{"formula": "Ba₂PbSnO₆", "sg": "P4/mmm", "case": "+1% biaxial strain in the (001) plane, other dimensions held", "xc": "SevenNet-l3i5 (machine-learned potential)", "E(ε) − E(0) [meV per atom]": 2.696, "avg. in-plane stress (+ = tension) [GPa]": 2.694}
{"formula": "ordered Mg₀.₂₅Zn₀.₇₅S", "sg": "Pm", "case": "-2.4% uniaxial strain along [010]", "xc": "PET-OMat-S (machine-learned potential)", "E(ε) − E(0) [meV per atom]": 3.171, "uniaxial stress (tension positive) [GPa]": -2.019}
{"formula": "Ag₅In₃Sb₄", "sg": "Pmm2", "case": "-1.6% biaxial strain in the (001) plane", "xc": "MACE-MPA-0 (machine-learned potential)", "E(ε) − E(0) [meV per atom]": 1.925, "avg. in-plane stress (+ = tension) [GPa]": -0.815}
{"formula": "TiSnTaS₆", "case": "2D slab, +3.6% biaxial strain in its plane", "xc": "PET-MAD-S 1.6 (machine-learned potential)", "E(ε) − E(0) [meV per atom]": 21.13, "mean in-plane 2D stress (positive = tensile) [N/m]": 2.483}
{"formula": "Ba₂SnTiO₆", "sg": "Amm2", "case": "+3% uniaxial strain along [010]", "xc": "PET-OMat-S (machine-learned potential)", "E(ε) − E(0) [meV per atom]": 6.989, "uniaxial stress (tension positive) [GPa]": 5.100}
{"formula": "ordered Mg₀.₅Cd₀.₅S₀.₅Se₀.₅", "sg": "R3m", "case": "+2.4% uniaxial strain along [0001]", "xc": "PET-OMat-S (machine-learned potential)", "E(ε) − E(0) [meV per atom]": 3.174, "uniaxial stress (tension positive) [GPa]": 1.597}
{"formula": "CdHgZnS₃", "sg": "P3m1", "case": "-2% biaxial strain in the (0001) plane", "xc": "Stillinger-Weber (force field)", "E(ε) − E(0) [meV per atom]": 8.288, "avg. in-plane stress (+ = tension) [GPa]": -2.908}
{"formula": "MgZnO2", "sg": "P3m1", "case": "+2% biaxial strain in the (0001) plane, other dimensions held", "xc": "rigid-ion Morse (force field)", "E(ε) − E(0) [meV per atom]": 8.865, "avg. in-plane stress (+ = tension) [GPa]": 5.716}